DFT results

GGA-PBEsol gives the (210) surface of Sc3ZnN (Pm-3m) a work function of 3.0 eV. r2SCAN meta-GGA gives Nd3MoCr2B12(110) surface (C2/m) a work function of 3.7 eV. r2SCAN meta-GGA predicts that the (311) surface of V2W (Fd-3m) has a work function of 4.2 eV. r2SCAN meta-GGA predicts that SrRh2Sb2(101) surface (P4/nmm) has a work function of 3.2 eV.